DFT results

r2SCAN meta-GGA gives Ca2IrSi3 [Fmmm] a Ca 3d partial density of states at the Fermi level per eV per Ca atom of 0.27, an Ir 5d partial density of states at the Fermi level per eV per Ir atom of 0.59 and a Si 3p partial density of states at the Fermi level per eV per Si atom of 0.44.

r2SCAN meta-GGA gives Bi2 Mo1 Ti8 [C2/m] a theoretical bandgap of 0.0 eV.

r2SCAN meta-GGA predicts that orthorhombic La<sub>2</sub>CuO<sub>4</sub> has an O 2p PDOS per atom integrated over occupied states of 4.9 and an occupied O 2p band centre relative to the VBM of -3.13 eV.

r2SCAN+rVV10 shifted to the HSE06 gap predicts that Rb2KPaS4 [P2/m] has a real part of the refractive index at 589 nm with the electric field 53° off the a axis of 2.03, a refractive index for 589 nm light polarised parallel to the b-axis of 2.22 and an index of refraction at 589 nm for light polarized 35° from the c-axis of 2.27.

r2SCAN meta-GGA gives ilmenite-type ZnSiO<sub>3</sub> [R-3] a closest Si–O contact distance of 1.77 Å and a closest Zn–O contact distance of 1.97 Å.

r2SCAN meta-GGA predicts that Ag1 Ge3 La2 Pd4 [P-4m2] has a hyperbolic bandwidth of 0.00 eV and a mean ε2 over 800–2500 nm (interband only, no Drude term) of 31.

r2SCAN+U predicts that CuMnTe4O10 [P42/nbc] has a splitting between the top valence band and the next same-spin band of 0.00 eV.

r2SCAN meta-GGA predicts that Li<sub>3</sub>CmBi<sub>2</sub> [P-3m1] has an onset of interband transitions of 0.78 eV, an absorptance averaged over the solar spectrum in the opaque limit of 58 %, a visible transmittance T<sub>vis</sub> at a film thickness of 10 nm of 30 %, a hyperbolic bandwidth of 0.00 eV and a mean ε2 over 800–2500 nm (interband only, no Drude term) of 6.1.

r2SCAN meta-GGA gives Ti8Mo2Fe [C2/m] a mean net atomic charge of Ti from Bader analysis of 0.82 e, a mean net atomic charge of Mo from Bader analysis of -2.10 e and a mean net atomic charge of Fe from Bader analysis of -2.36 e.

r2SCAN meta-GGA gives Ga1 Sc1 Zr2 [P4/mmm] a plasma energy ħω_p of 3.28 eV, a square root of the mean-square Fermi velocity of 2.95 ×10⁵ m/s, a ρλ of 15.3 ×10⁻¹⁶ Ω m², a lowest Drude plasma frequency of 3.21 eV, a maximum plasma frequency of 3.31 eV and a product of bulk resistivity and mean free path (ρ<sub>0λ</sub>) along the optimal axis of 14.6 ×10⁻¹⁶ Ω m².

r2SCAN meta-GGA predicts that Nb5VRu6 [Immm] has a mean ε2 over 800–2500 nm (interband only, no Drude term) of 45.

r2SCAN meta-GGA gives avogadrite (KBF4) [Pnma] a principal component of the electric field gradient at the potassium site of -0.83 ×10²¹ V/m², a K quadrupolar asymmetry parameter η<sub>Q</sub> of 0.98, a magnitude of e²qQ/h at the K site of 1.21 MHz, a highest pure quadrupole resonance frequency of potassium of 0.694 MHz, a principal component of the electric field gradient at the boron site of -0.124 ×10²¹ V/m² and a B quadrupolar asymmetry parameter η<sub>Q</sub> of 0.84.

r2SCAN meta-GGA gives Eu1 Hg1 Sn1 [P6<sub>3</sub>mc] a Sn 5s PDOS per atom integrated over occupied states of 1.4, an occupied Sn 5s band centre relative to E<sub>F</sub> of -7.69 eV, a Sn 5p PDOS per atom integrated over occupied states of 3.2 and an occupied Sn 5p band centre relative to E<sub>F</sub> of -2.44 eV.

r2SCAN+U+rVV10 gives Fr2 I6 Mo1 [Fm-3m] a Mo-projected spin moment magnitude from a calculation with spin-orbit coupling of 2.50 μB.

HSE06 hybrid DFT predicts that Sr3CaN2I2 [Cm] has a theoretical minimum vertical gap between the valence and conduction bands of 2.97 eV, a theoretical E<sub>g</sub> (with SOC) of 2.96 eV and a theoretical minimum direct band gap with spin-orbit coupling of 2.96 eV.

r2SCAN meta-GGA predicts that Ba1 Ge1 Mg1 [P2<sub>1</sub>3] has a closest Mg–Ge contact distance of 2.69 Å and a closest Ba–Ge contact distance of 3.38 Å.

HSE06 hybrid DFT predicts that La2MgNbO6 [P21/c] has a highest Nb on-site moment magnitude within atom-centered spheres of 0.42 μB.

r2SCAN+rVV10 predicts that C16H14 [C2/c] has an energy above the convex hull of 510 meV atom⁻¹, a cohesive energy E<sub>c</sub> of 4.84 eV atom⁻¹ and a density of 1.44 g/cm3.

r2SCAN+U gives Co1 La4 O8 [C2/c] a stiffness coefficient c<sub>44</sub> of 66.9 GPa, a stiffness coefficient c<sub>55</sub> of 67.2 GPa, a stiffness coefficient c<sub>66</sub> of 51.3 GPa, a stiffness coefficient c<sub>15</sub> of -8.1 GPa, a stiffness coefficient c<sub>25</sub> of 1.1 GPa and a stiffness coefficient c<sub>35</sub> of -7.6 GPa.

r2SCAN meta-GGA gives Al1 Fe2 [Pnma] a stiffness coefficient c<sub>11</sub> of 282 GPa, a stiffness coefficient c<sub>12</sub> of 95.2 GPa, a stiffness coefficient c<sub>13</sub> of 27.5 GPa, a stiffness coefficient c<sub>22</sub> of 216 GPa, a stiffness coefficient c<sub>23</sub> of 126 GPa and a stiffness coefficient c<sub>33</sub> of 292 GPa.

r2SCAN meta-GGA predicts that Ca1 Ge4 Mn4 Y1 [P4/mmm] (remark: metallic, and in good metals electrons carry most of the heat) has a bulk-to-shear modulus ratio of 1.49, a speed of longitudinal sound waves of 4.95 km/s, a transverse elastic wave velocity v<sub>t</sub> of 2.95 km/s, an average sound velocity of 3.26 km/s, a characteristic Debye temperature Θ of 367 K and a minimum lattice thermal conductivity of 0.86 W/m·K.

r2SCAN meta-GGA gives F12 Pu1 Rb2 Zn3 [R-3m] an energy above the convex hull of 60 meV atom⁻¹, a cohesive energy E<sub>c</sub> of 4.13 eV atom⁻¹, a density of 5.23 g/cm3 and a formation energy with SOC of -3.037 eV atom⁻¹.

r2SCAN+rVV10 predicts that C<sub>10</sub>H<sub>24</sub>N<sub>2</sub>O<sub>4</sub> [C2/m] has a m<sub>h</sub>* along b of 2.3 m_0 and a hole effective mass along [100] of 14 m_0.

r2SCAN+U predicts that Ag2 Fe1 Mn2 O12 P3 [C2] has a modulus of rigidity of 43.7 GPa, a tensile modulus of 117 GPa, a Poisson coefficient of 0.34, a density of 4.81 g/cm3, a bulk modulus of elasticity of 121 GPa and a universal elastic anisotropy index of 0.31.